DFT results

cubic KCdF₃ in Pm3̄m; DFT-PBE (remark: doubtful); calculated bandgap 3.02 eV